Task: estimate the the Wannier-Mott model (on r2SCAN's masses and permittivity) result for Ga2SiSe (space group I-42d) (remark: by the Wannier-Mott model).
Answer: calculated exciton binding energy included in the optical gap 0.01 eV

Q: What does the Wannier-Mott model (on r2SCAN's masses and permittivity) give for tetragonal Ag₂HgGeTe₄ (space group I4̄) (remark: by the Wannier-Mott model)?
A: The calculated exciton binding energy included in the optical gap is 0.00 eV.

Q: What does the Wannier-Mott model (on r2SCAN's masses and permittivity) give for monoclinic CaMo₅O₈ (space group P2₁/c) (remark: by the Wannier-Mott model)?
A: The calculated exciton binding energy included in the optical gap is 0.04 eV.

Q: What does the Wannier-Mott model (on r2SCAN's masses and permittivity) give for cubic Mg₃ZnSe₄ (space group P4̄3m) (remark: by the Wannier-Mott model)?
A: The calculated exciton binding energy included in the optical gap is 0.09 eV.